cubic Ir (space group Fm-3m, No. 225), free-standing (100) nanofilm (thickness 3.08 nm), 16 ML, T = 300 K, I ∥ [011], atomic-sphere projection; r²SCAN; surface-state fraction G<sub>SS</sub>/G of the ballistic conductance (states over 75% localised within 5 Å of the surface): 3 %
B1 ZrN; r²SCAN + SOC (remark: not checked against measurements); Drude plasma frequency squared, (ħω_p,D)²: 78.8 eV²
gaseous HfF, name: hafnium monofluoride; CCSD(T)//ωB97X-D3(BJ) (remark: not checked against measurements; includes a large, rough spin-orbit shift; more diffuse functions might bind the anion more; the ion is at best metastable); negative-ion vertical detachment energy: 0.16 eV
perovskite-type NaTaO<sub>3</sub>, space group 62 (Pnma), zero applied stress, pseudo-cubic basis with c ≥ b ≥ a; r²SCAN+rVV10; a-axis lattice constant: 3.866 Å; length of lattice vector b: 3.866 Å; cell length c: 3.871 Å; cell volume per formula unit: 57.84 Å³
orthorhombic TiSi (space group Pnma, No. 62), titanium atoms randomly occupying silicon lattice sites, c = 12.0/100 per lattice site, or 24% relative to Si sites only; r²SCAN on PBEsol geometries (remark: run without spin, though such a defect may be magnetic; the lattice partly rebuilt itself on relaxing; a cell changed shape, which a film might not allow); N(E<sub>F</sub>): 0.73 states/(eV atom)
Si(111), with one H on each top Si atom, ordered monolayer of the alkyne C6H10 (Si-H* + R-C≡CH → Si-CH=CHR*, R = butyl), 3.13 molecules per nm², 2 per cell; rev-vdW-DF2; number of gauche dihedrals in the tail chains: 0 per cell; mean molecule–substrate bond count: 1 per molecule; bond length ⟨r(C_mol–Si_surf)⟩: 1.88 Å
Σ5 (430)/(100)[001] asymmetric tilt grain boundary in rock-salt TiN; RPBE (remark: not checked against measurements); separation work: 1.47 J/m²
the gas-phase ion-pair formation e⁻ + SnCl2(OMe) → SnCl(OMe)⁺ + Cl⁻ + e⁻; ωB97M-V//ωB97X-D3(BJ) (remark: not checked against measurements); E<sub>th</sub> (thermochemical, 0 K): 7.50 eV
amorphous oxide with a metal composition of In:Ga:Zn = 1:3:2, Ga atom (bonded to 4 O at 1.82 to 1.88 Å), quenched, defect-free, sample ID 1; LAK on r²SCAN geometries (remark: such values missed their lab check; a learned potential made the glass; the sign means little, as η is near 1); ⁷¹Ga quadrupole coupling constant (C_Q): -14.6 MHz
amorphous InGaZnO<sub>4</sub> cooled from the melt at 3 K/ps, Ga atom (bonded to 4 O at 1.80 to 1.90 Å), quenched, defect-free, sample ID 2; LAK on r²SCAN geometries (remark: such values missed their lab check; a learned potential made the glass); ⁷¹Ga quadrupole coupling constant (C_Q): -15.2 MHz
single gas-phase pair of neutral Si and Nb atoms, lowest potential curve found, separated-atom asymptote set to zero; scalar-relativistic r²SCAN (remark: not checked against measurements); interatomic potential at 1.1 Å: 68.49 eV; interatomic potential at 1.2 Å: 43.14 eV; interatomic potential at 1.3 Å: 27.00 eV; interatomic potential at 1.4 Å: 16.69 eV; interatomic potential at 1.5 Å: 9.961 eV; interatomic potential at 1.6 Å: 5.242 eV
amorphous oxide with a metal composition of In:Ga:Zn = 10:1:1, O atom (of a hydroxyl; neighbours In at 2.11 Å (which has 6 O), In at 2.13 Å (6 O); H at 0.973 Å; 0.97 Å from the defect) at interstitial H (charge +1; as a hydroxyl; nearest metals In at 2.6 Å, In at 2.6 Å, Ga at 2.7 Å, In at 3.1 Å and Zn at 3.2 Å), 1 eV line broadening, absolute energy scale set by the measured peak of ZnO; LAK with a full core hole on r²SCAN geometries (remark: not checked against measurements; a learned potential made the glass); cross section at the 1st of 2 maxima in the O K-edge NEXAFS spectrum: 1.46 Mb; σ<sub>abs</sub> at O K-edge peak 2 of 2: 0.38 Mb